YAlO3 (R-3c), +1% biaxial strain in the (0001) plane | DFT (PBEsol) | strain normal to the (0001) plane: -0.501 %
NbWTa2S3Te3Se2 (P3m1), -2% biaxial strain in the (0001) plane | rVV10 | strain normal to the (0001) plane: 0.787 %
ordered ZnS0.5Se0.5 (P3m1), +1% biaxial strain in the (0001) plane | DFT (PBE) | strain normal to the (0001) plane: -0.580 %
ordered Ta0.4Nb0.6N (P-6m2), -2.4% biaxial strain in the (0001) plane | DFT (PBEsol) | strain normal to the (0001) plane: 0.973 %
Ca7La (P-6m2), -2% biaxial strain in the (0001) plane | r2SCAN meta-GGA | strain normal to the (0001) plane: 0.503 %
SnSi2CGe2 (P3m1), +1% biaxial strain in the (0001) plane | r2SCAN meta-GGA | strain normal to the (0001) plane: -0.321 %
LiAg3 (P6_3/mmc), +3% biaxial strain in the (0001) plane | DFT (PBEsol) | strain normal to the (0001) plane: -2.775 %
Zn2NCl (P3m1), +2% biaxial strain in the (0001) plane | PBE+D3(BJ) | strain normal to the (0001) plane: -1.009 %
TiSn3S8 (R-3m), +1.5% biaxial strain in the (0001) plane | DFT (PBEsol) | strain normal to the (0001) plane: -0.740 %
HfNb3WC5 (R3m), -1% biaxial strain in the (0001) plane | DFT (PBEsol) | strain normal to the (0001) plane: 0.739 %
Sc2Ge2Te5 (P-3m1), +1.5% biaxial strain in the (0001) plane | rev-vdW-DF2 | strain normal to the (0001) plane: -1.086 %
TaWMo2Se8 (P3m1), -2% biaxial strain in the (0001) plane | PBE+D3(BJ) | strain normal to the (0001) plane: 0.775 %
Ba3Au2 (R-3), -1% biaxial strain in the (0001) plane | DFT (PBEsol) | strain normal to the (0001) plane: 1.087 %
Be2Ir4GaAl (R-3m), -1.6% biaxial strain in the (0001) plane | r2SCAN meta-GGA | strain normal to the (0001) plane: 1.556 %
Li2FeNi3O8 (R-3m), +1.5% biaxial strain in the (0001) plane | DFT-LDA | strain normal to the (0001) plane: -1.116 %
ordered Mg0.2Zn0.8O (P3m1), -1% biaxial strain in the (0001) plane | DFT (PBEsol) | strain normal to the (0001) plane: 1.052 %
ordered In0.5Ga1.5O3 (R3), +2% biaxial strain in the (0001) plane | DFT (PBEsol) | strain normal to the (0001) plane: -1.579 %
rhombohedral BiFeO3 (R3c), +2.4% biaxial strain in the (0001) plane | DFT (PBEsol) | strain normal to the (0001) plane: -1.885 %
Ti2CN (R-3m), +3% biaxial strain in the (0001) plane | DFT (PBEsol) | strain normal to the (0001) plane: -1.653 %
TaZn2 (P6_3/mmc), +2% biaxial strain in the (0001) plane | DFT (PBE) | strain normal to the (0001) plane: -1.221 %
WMoSe2Te2 (P3m1), -1% biaxial strain in the (0001) plane | rev-vdW-DF2 | strain normal to the (0001) plane: 0.493 %
MgZn2O3 (R3), +1.6% biaxial strain in the (0001) plane | DFT (PBEsol) | strain normal to the (0001) plane: -1.852 %
NiAs-type NiSe, +1% biaxial strain in the (0001) plane | DFT (PBEsol) | strain normal to the (0001) plane: -0.977 %
W3ReS4Se4 (P3m1), +1% biaxial strain in the (0001) plane | r²SCAN+D3(BJ) | strain normal to the (0001) plane: -0.586 %
NiBr2 (R-3m), +0.8% biaxial strain in the (0001) plane | PBE+D3(BJ) | strain normal to the (0001) plane: -0.508 %
Ga6P5As (P3m1), -1% biaxial strain in the (0001) plane | DFT (PBE) | strain normal to the (0001) plane: 0.361 %
ordered PdSe0.75S1.25 (R3), +0.8% biaxial strain in the (0001) plane | r2SCAN meta-GGA | strain normal to the (0001) plane: -0.823 %
CoNi3Si4 (R3), -0.5% biaxial strain in the (0001) plane | DFT (PBEsol) | strain normal to the (0001) plane: 0.465 %
wurtzite GaP (P63mc), -1% biaxial strain in the (0001) plane | DFT (PBE) | strain normal to the (0001) plane: 0.360 %
Pb4Sn3Se7 (R-3m), +2% biaxial strain in the (0001) plane | DFT-LDA | strain normal to the (0001) plane: -2.232 %
hexagonal-diamond Ge (P63/mmc), -3% biaxial strain in the (0001) plane | DFT (PBE) | strain normal to the (0001) plane: 0.952 %
ZrPCl (P3m1), +1.6% biaxial strain in the (0001) plane | PBE+D3(BJ) | strain normal to the (0001) plane: -0.728 %